- Co4Fe5Ge [No. 166], (11-20) surface: r2SCAN meta-GGA surface energy 2.4 J/m^2
- HgBeSe2 [I-42d], (110) surface: r2SCAN meta-GGA surface energy 0.3 J/m^2
- Sb16Te3 [No. 166], (0001) surface: r²SCAN+rVV10 surface energy 0.2 J/m^2
- As2BBaKO8 [No. 9], (100) surface: r2SCAN meta-GGA surface energy 0.6 J/m^2
- Cs2AgInCl6 double perovskite [Fm-3m], (311) surface: r2SCAN meta-GGA surface energy 0.3 J/m^2
- B2Fe5Si [No. 140], (114) surface: r2SCAN meta-GGA surface energy 2.5 J/m^2
- AgMg5 [No. 38], (113) surface: r2SCAN meta-GGA surface energy 0.8 J/m^2
- CuNiZr4 [No. 97], (321) surface, treated as non-magnetic: r2SCAN meta-GGA surface energy 1.9 J/m^2
- silver(I) molybdate (Ag2MoO4) [No. 227], (311) surface: r2SCAN meta-GGA surface energy 0.5 J/m^2
- Bi4In2Se9 [No. 165], (01-11) surface: r²SCAN+rVV10 surface energy 0.4 J/m^2
- Hg2SSe [No. 115], (102) surface: r2SCAN meta-GGA surface energy 0.2 J/m^2
- langbeinite-type Cs2Mg2O12W3, (100) surface: r2SCAN meta-GGA surface energy 0.5 J/m^2
- Th2Tl [I4/mcm], (112) surface: r2SCAN meta-GGA surface energy 1.1 J/m^2
- B20 RuGe [P213], (221) surface: r2SCAN meta-GGA (remark: may be polar) surface energy 1.9 J/m^2
- As6Ca5Ga2 [No. 55], (110) surface: r²SCAN+rVV10 surface energy 0.9 J/m^2
- MnNiSi2 [No. 4], (001) surface: r2SCAN meta-GGA surface energy 1.7 J/m^2